Simulation summary

| Crystal | Symmetry | System | Functional | Remark | Result | observed |
|---|---|---|---|---|---|---|
| Cu4HfSc | P4/mmm, No. 123 | - | GGA-PBEsol | - | formation enthalpy -0.2 eV per atom | - |
| TaRu2Cu | Fm-3m | - | GGA-PBEsol | - | softest optical mode frequency at q = 0 (negative if unstable) 155.3 cm-1 | - |
| As2BaLaPd2 | P-3m1, No. 164 | - | HSE | doubtful: it includes the strain energy of another functional's geometry | formation enthalpy -1.3 eV per atom | - |
| Ca4FeN2NiPt2 | I4/mmm, No. 139 | - | r²SCAN | - | DOS within ~0.2 eV of E_F 0.257 states/eV per atom; DOS spin polarization near E_F 59.60 %; largest local spin magnetic moment μ_spin 2.224 μB | - |
| hexagonal Mn3Ge | P63/mmc | -0.75% uniaxial strain along [0001] | HSE | - | DOS within ~0.2 eV of E_F 0.503 states/eV per atom; DOS spin polarization near E_F -54.21 %; largest local spin magnetic moment μ_spin 4.273 μB; energy relative to the unstrained structure 0.337 meV per atom; uniaxial stress σ (positive in tension) -0.744 GPa | unstrained Mn3Ge (D0_19, P63/mmc): ordered moment 2.4 μB (for Mn, 77 K, composition Mn3.4Ge) |
| BiSe6Y3 | Pm, No. 6 | - | HSE06+D3(BJ) | - | theoretical direct gap E_g,dir 2.129 eV | - |
| La2OS2 | P4/nmm, No. 129 | - | HSE06+D3(BJ) | - | theoretical direct gap E_g,dir 0.808 eV | - |
| CsNaMg2P2 | P4mm | - | r²SCAN | - | lattice parameter along the a axis 4.376 Å; unit cell dimension c 8.544 Å; theoretical density 2.704 g/cm^3; avg. NN distance r_NN 2.862 Å; average distance d_avg from P to the 4 nearest atoms 2.615 Å | - |
| AgLu2Pd | P4/mmm, No. 123 | uniaxial strain ∥ [110]: +1% | MACE-MPA-0 (machine-learned potential) | - | energy relative to the unstrained structure 0.578 meV per atom; uniaxial stress σ (positive in tension) 0.863 GPa | - |
| GaAl3As3Sb | P3m1 | - | SCAN | - | formation enthalpy -0.4 eV per atom | - |
| CsF4MgRb | I4mm, No. 107 | - | GGA-PBEsol | - | low-frequency dielectric constant 7 | - |
| Al5AsNb3 | C2, No. 5 | - | LDA | - | formation enthalpy -0.3 eV per atom | - |